We ran RPBE//r2SCAN+rVV10 on the reaction H2O(g) → O(surface) + H2(g) on initially bare InP(110), after adsorbing 4.1 O per nm² (1.47 nm² cell) (remark: r2SCAN+rVV10 missed its lab check on metals; a rebuilt layer, which a real surface needn't reach) and found that its mean reaction energy (from zero up to this coverage) is -0.22 eV. When the reaction OH(surface) + HCl(g) → Cl(surface) + H2O(g) on Ge(100)-(2×1), with one OH and one H on each dimer, and every OH on the same side of the row, after replacing 3.1 OH per nm² by Cl (1.28 nm² cell) is calculated with HSE06//r2SCAN+rVV10 (remark: r2SCAN+rVV10 missed its lab check on metals), the mean reaction energy (from zero up to this coverage) is -0.62 eV and the mean reaction energy (from 2.3 per nm² up to this coverage) is -0.64 eV.